First-principles data

Crystal & Symmetry & Theory & Colour parameter L* & a* value & CIE 1976 b* coordinate & CIELAB chroma C* \\
\hline
Ti2TaB4 & Immm, orthorhombic & r2SCAN & 76 & 2 & 2 & 3 \\
Pt12Cu3Al & P4/mmm, tetragonal & r2SCAN & 87 & 0.00 & 5 & 5 \\
NpMn2Ge2 & I4/mmm, tetragonal & r2SCAN & 75 & -1 & 3 & 3 \\
ScAu8Al2 & C2/m & r2SCAN & 85 & -1 & 4 & 4 \\